the aqueous cleavage of the Ge-Ge bond of Ge(GeH3)(OH)2-GeH3 (a cluster model of germanium) by F⁻ with NH4⁺, 3 further explicit waters, etchant at 1 mol/L, its parts already together, associative path by ωB97M-V/SMD//B3LYP-D4 (remark: this method missed its lab check; ωB97M-V's barriers for Ge and SiGe are far above those from measured etch rates) -> Gibbs energy barrier at 25 °C (largest rise from the reactants or any minimum reached first) 117.3 kJ/mol, log10 of the Eyring rate per bond in s⁻¹ (25 °C, 1 mol/L of preassociated etchant) -7.8
TiZrTe4 (space group P2/m, #10), r2SCAN structure, axes b < c < a by LAK (remark: without dispersion, so weakly bound layers or chains may lie too far apart) -> product ρλ of resistivity and mean free path (constant mean free path, from the conductivity's mean over directions) 59.5 ×10⁻¹⁶ Ω m²
Ga adatom on free-standing monolayer GaS by r²SCAN+rVV10 (remark: such values missed their lab check) -> transition level above valence band (+1/0) 2.14 eV, transition level below conduction band (+1/0) 0.67 eV, transition level relative to the vacuum level (+1/0) -4.35 eV, transition level above valence band (0/-1) 2.37 eV, transition level below conduction band (0/-1) 0.43 eV, transition level relative to the vacuum level (0/-1) -4.12 eV
a stack of MoSe2, WSe2 and MoSe2 (bottom to top) in AbA CaC AbA stacking, sites lettered from the bottom, anions in capitals, strained to a common lattice by rev-vdW-DF2 (remark: not checked against measurements) -> spacing between the facing atomic planes of layers 1 and 2 (from the bottom) 3.168 Å, spacing between the facing atomic planes of layers 2 and 3 (from the bottom) 3.168 Å
non-crystalline In–Ga–Zn oxide with [In]:[Ga]:[Zn] = 4:2:3, O atom (bonded to 2 In and 2 Ga at 1.84 to 2.41 Å), defect-free, quenched sample 6 by LAK on r²SCAN geometries (remark: such values missed their lab check; a learned potential made the glass) -> quadrupole coupling C_Q of ¹⁷O 2.24 MHz
gaseous InH(NMe3), name: hydrido(trimethylamine)indium by r²SCAN-D4//ωB97X-D3(BJ) (remark: not checked against measurements; the ion is at best metastable; a dipole-bound anion wouldn't show in this basis) -> adiabatic electron affinity (the anion is in loosely held pieces) 0.04 eV
a-Si3N4 surface bearing 4.3 NH2 groups and 4.3 NH groups per nm², reaction [CHO2]* + Ru(tmm)(CO)3 → [CHO2]Ru(tmm)(CO)2* + CO (Ru(tmm)(CO)3 = tricarbonyl(trimethylenemethane)ruthenium) at a full inhibitor layer of HCOOH (bound by HCOOH + NH2* → CHO2* + NH3; 4.3 per nm²), 1.16 nm² cell by r²SCAN+rVV10 (remark: an unconfirmed saddle; one patch of a glass that a learned potential made; the slab has a lower form) -> reacting Ru-O distance at the transition state 2.69 Å, reacting Ru-C distance at the transition state 2.74 Å
Al3Ru2 (space group I4/mmm, #139), F at a vacancy trap on the Ru sublattice, F next to 5 Al, including the vacancy's formation, F taken from HF with release of H2, removed Ru referred to the pure element by RPBE on rescaled r²SCAN geometries (remark: not checked against measurements) -> solution energy (without zero-point energy) 2.17 eV, solution energy (with zero-point energy from r2SCAN) 2.11 eV
gas-phase dissociation Hf(OMe) → Hf + OCH3 by B2GP-PLYP-D3(BJ)//ωB97X-D3(BJ) (remark: not checked against measurements; an atom's spin-orbit lowering may be too small) -> bond dissociation energy at 0 K 5.30 eV
MoCl5 on O-precovered Mo(110) (6.2 O/nm²), 1.12 nm² cell by r²SCAN+rVV10//rev-vdW-DF2 (remark: the same calculation in rev-vdW-DF2 missed its lab check on clean surfaces; the layer rearranges into a higher form than its reference, and a lower one may exist; it may split as it lands) -> adsorption energy (negative if bound) -5.85 eV
W (space group Im-3m, #229), isolated [110] wire in vacuum, 1.04 nm in diameter,, 24 atoms per repeat by PBEsol + non-self-consistent spin-orbit coupling on rescaled r²SCAN geometries (remark: run without spin, though it may be magnetic) -> density of states at the Fermi level 0.921 states/(eV atom)
gas-phase reaction CoCp(CO) + B(OH)(OSiH3)2 → CoH(OB(OSiH3)2)Cp(CO), second reactant: a molecular model of boron's hydroxyl; surface modeled: silica by transition-state theory with Eckart tunneling on ωB97M-V//ωB97X-D3(BJ) (remark: not checked against measurements; needs a change of spin, so may be far slower) -> log10 of the rate constant in cm³ molecule⁻¹ s⁻¹ (100 °C, singlet path, high-pressure limit) -29.7, log10 of the rate constant in cm³ molecule⁻¹ s⁻¹ (200 °C, singlet path, high-pressure limit) -27.0, log10 of the rate constant in cm³ molecule⁻¹ s⁻¹ (300 °C, singlet path, high-pressure limit) -25.2, log10 of the rate constant in cm³ molecule⁻¹ s⁻¹ (400 °C, singlet path, high-pressure limit) -23.9